{"compound": "Sr2HfGeO6", "space_group": "C2/m", "method": "DD-r²SCANH with spin-orbit coupling", "DD-r2SCANH minimum direct gap minus fundamental gap [eV]": 0.00}
{"compound": "CuAuI2", "space_group": "Cmme", "method": "DD-r²SCANH with spin-orbit coupling", "DD-r2SCANH minimum direct gap minus fundamental gap [eV]": 0.61}
{"compound": "SrAlSiH", "space_group": "P3m1", "method": "DD-r²SCANH with spin-orbit coupling", "DD-r2SCANH minimum direct gap minus fundamental gap [eV]": 0.61}
{"compound": "Ba2Mg(BO3)2", "space_group": "R-3m", "method": "DD-r²SCANH with spin-orbit coupling", "DD-r2SCANH minimum direct gap minus fundamental gap [eV]": 0.00}